compound  system  theory  remark  transition level above valence band (0/-1) [eV]  pressure coefficient of the transition level's height above the valence band (0/-1) [meV/GPa]  pressure coefficient of the transition level's depth below the conduction band (0/-1) [meV/GPa]
baddeleyite-type hafnium dioxide  Y_Hf–Mg_Hf, energetically preferred configuration in each charge state  hybrid DFT (HSE06)  its two charges lie on unlike sites or axes; not checked against measurements  1.03  -2  2